compound  symmetry  system  method  remark  result
CH₃CH(CH₃)OH adsorbed on Ru(0001) with a precoverage of 2.0 CH₂CHCHCH₂ nm⁻²  -  lateral cell area: 1.02 nm²  optB88-vdW//rev-vdW-DF2  the same calculation in rev-vdW-DF2 missed its lab check on clean surfaces  adsorption energy (negative values indicate binding) -0.84 eV; coverage-induced change in adsorption energy from the clean surface (positive if weaker) 0.13 eV
OH-terminated amorphous SiO₂ (4.1 OH nm⁻²)  -  band of the antisymmetric Si-O stretch of O bonded to two Si (one mode per cell) at the reacting site before the step O-H* + O-Si(nPr)Cl2* → (O)2Si(nPr)Cl* + HCl (earlier: Si(nPr)Cl3 binds at O-H and loses Cl as HCl), A_cell = 1.5 nm²  DFT-PBEsol  one small patch, and a learned potential made the glass  ⟨d⟩ of the stretching bonds 1.642 Å
wurtzite AlN  P63mc  Ca on Al's site, charge +1, spin 1, about Cs symmetry, nucleus: Al with 4 N at 1.86 to 1.91 Å, 1.91 Å from the atom with the most spin, mean of 2 alike  DFT-HSE06  the isotropic part lacks core polarization  smallest-magnitude principal value of the ²⁷Al hyperfine tensor -11.7 MHz; ²⁷Al principal hyperfine constant Aii (middle in magnitude) -13.0 MHz; ²⁷Al principal hyperfine constant Aii (largest in magnitude) -13.2 MHz
Sb_S point defect in suspended monolayer 1T-ZrS₂  -  -  DFT-HSE06  such values missed their lab check  acceptor level (0/-1) above Ev 1.40 eV; acceptor level (0/-1) below Ec 0.65 eV; defect level ε(0/-1) with respect to the vacuum level -5.71 eV
gaseous AuBr2  -  name: gold dibromide  G0W0@ωB97X-D3(BJ)//ωB97X-D3(BJ)  not checked against measurements  negative of the energy of occupied level 1 relative to vacuum, counted from the highest, degenerate levels grouped 10.0 eV; negative of the energy of occupied level 2 relative to vacuum, counted from the highest, degenerate levels grouped 10.2 eV; negative of the energy of occupied level 3 relative to vacuum, counted from the highest, degenerate levels grouped 10.3 eV; negative of the energy of occupied level 4 relative to vacuum, counted from the highest, degenerate levels grouped 10.6 eV; negative of the energy of occupied level 5 relative to vacuum, counted from the highest, degenerate levels grouped 11.2 eV; negative of the energy of occupied level 6 relative to vacuum, counted from the highest, degenerate levels grouped 11.3 eV
clean c-TaN(100) with a distorted structure  -  surface Ta atom (bonded to 5 N, and to Cl and Zr of the adsorbate; 0.5 Å below the adsorbate-free surface's top heavy atom; one of 2 alike) beside intact adsorbed ZrCl4, coverage 0.65 × 10¹⁴ cm⁻²  PBEsol ΔSCF on r²SCAN+rVV10 geometries  its lab check passed, but had no case like this; the thin slab distorts; the surface is metastable, as it has a lower form; the slab is probably too thin, so it may be 0.4 eV off  Ta 4f7/2 core-level shift with respect to the substrate line -0.20 eV
B at the Cu(111)/TiN(111) coincidence interface with Ti-terminated TiN  -  lowest-energy site, one solute atom per 0.66 nm², 4:3 surface unit cell match, twist angle 30°, TiN strain -2.4% and -2.4%  DFT-r2SCAN  an idealized interface, with no sites tried inside the TiN  d_min(B-Cu) at the B solute 2.00 Å; d_min(B-Ti) at the B solute 2.32 Å; q_Bader of the B solute -0.83 e; on-site moment of the B solute by Hirshfeld population analysis 0.00 μ_B; Voronoi volume of the B solute 9.3 Å^3
CHCN* dissociation into CH* and CN* on the Hf/N-terminated HfN(100) surface  -  -  r²SCAN+rVV10//rev-vdW-DF2  not checked against measurements  reaction energy for separately adsorbed reactants and products 1.32 eV